Simulation summary

crystal; symmetry; theory; remark; result
YScSb; P4/nmm; vdW-DF-cx; -; volume 24.9 Å³/atom
Rb2AuCuSe2 (rubidium gold copper selenide); C2/m; SevenNet-0 (machine-learned potential); -; bulk modulus 16 GPa
Cu2CdSiS4; Pc; PET-OMat-S (machine-learned potential); without LO-TO splitting; highest zone-center phonon frequency 492 cm-1
Zr2MoB6 (zirconium molybdenum boride); P6/mmm; hybrid DFT (HSE06); -; density of states within about 0.2 eV of the Fermi level 0.309 states/eV per atom